Calculated properties

[PET-MAD-S 1.6 (machine-learned potential)] Ge₂Sc₂Se₅ [P-3m1], nanosheet, 1-layer slab (remark: doubtful: it includes the strain energy of another functional's geometry): formation energy from the elements = -1.10 eV per atom
[RPBE] SSeZn₂ [P3m1], (11-20)-oriented surface, 7.9 Å thin film (remark: doubtful: it includes the strain energy of another functional's geometry): E_surf = 0.18 J/m^2